{"formula": "I41/amd Sn (100)/Pmmn Cu3Al (100) interface", "xc": "r2SCAN+rVV10", "interfacial work of separation [J/m²]": 1.79, "minimum distance across the interface d_min [Å]": 2.62, "contact potential difference Φ(Sn) − Φ(Cu3Al) [eV]": -0.75}